[r2SCAN] PuPdPH [P6̄m2, #187]: computed band gap = 0.00 eV
[r2SCAN] FeCo2Pt3 [Cmmm]: formation enthalpy = -0.22 eV per atom